Simulation summary

Formula  Symmetry  Case  Method  Result  measured
Co3Ni4Fe  P2/m  -  SevenNet-0 (machine-learned potential)  lowest optical-branch frequency at the BZ center (negative for an imaginary mode) 125.2 cm⁻¹  -
ordered In0.5Ga0.5Sb  P3m1  -  r²SCAN+D4  lowest optical-branch frequency at the BZ center (negative for an imaginary mode) 35.61 cm⁻¹  -
AgLiClBr  P3m1  -  PBE+D4  lowest optical-branch frequency at the BZ center (negative for an imaginary mode) -152.4 cm⁻¹  -
ordered InP0.5As0.5  Pmn21  -  GFN1-xTB (tight binding)  lowest optical-branch frequency at the BZ center (negative for an imaginary mode) 23.29 cm⁻¹  -
cupric oxide (CuO)  P63mc  -  PBEsol  lowest optical-branch frequency at the BZ center (negative for an imaginary mode) 66.38 cm⁻¹  -
silicon-II  -  -  PET-OMAD-S (machine-learned potential)  lowest optical-branch frequency at the BZ center (negative for an imaginary mode) 139.3 cm⁻¹  -
CsCl-type LiAg  -  uniaxial strain ∥ [110]: +1%  PBEsol  lowest optical-branch frequency at the BZ center (negative for an imaginary mode) 334.9 cm⁻¹  -
tetragonal zirconia  -  under 4 GPa  PBE  lowest optical-branch frequency at the BZ center (negative for an imaginary mode) 102.2 cm⁻¹; average high-frequency dielectric constant 5.513; long-wavelength refractive index n_∞ averaged over polarisation directions 2.348; Δn (n_e − n_o) -0.140  ZrO2 (phase not stated) at ambient pressure: size of the birefringence 0.07; ZrO2 (tetragonal, P42/nmc): refractive index 2.05 (film, visible region, approximate); ZrO2 (tetragonal, P42/nmc) at ambient pressure: electronic permittivity 4.9 (average over directions)